Calculated properties

BaBiF2Sr (I4mm)
functional: SevenNet-0 (machine-learned potential)
mean atomic volume: 27 Å³/atom

CuPtZn3 (C2/c)
functional: r2SCAN+SOC
DOS near E_F (about ±0.2 eV): 0.292 states/eV per atom

Au3Si2Sr (C2/m), (100) slab, thickness t = 21.9 Å
functional: PBEsol
γ_surf: 0.9 J/m2

AlAs2S8Sc (P-4)
functional: MVS
effective mass of electrons: 0.76 m_e